{"compound": "(100)-oriented Ge substrate (2×1, every dimer atom bonded to one H) relative to an amorphous SiO2 substrate (4.1 OH/nm²)", "system": "initial uptake of SiCl4 with no inhibitor, precursor gas at 10 Pa", "method": "transition-state theory on rev-vdW-DF2//r2SCAN+rVV10 (no better than guessing on published processes)", "remark": "this method missed its lab check on sticking probabilities; first steps on ideal surfaces, not a film's selectivity; one patch of a glass that a learned potential made; the limits are for a further step that takes 1 s or no time; the reference surface relaxed to a lower form; the slab has a lower form; this approach missed its lab check on selectivity", "log10 relative uptake rate (H-terminated Ge vs. SiO2, 400 °C, lower limit)": -4.4, "log10 relative uptake rate (H-terminated Ge vs. SiO2, 500 °C, lower limit)": -3.7, "log10 relative uptake rate (H-terminated Ge vs. SiO2, 600 °C, lower limit)": -3.2, "upper-bound log10 relative uptake rate on H-passivated Ge with respect to SiO2 at 400 °C": -2.7, "upper-bound log10 relative uptake rate on H-passivated Ge with respect to SiO2 at 500 °C": -2.2, "upper-bound log10 relative uptake rate on H-passivated Ge with respect to SiO2 at 600 °C": -1.9}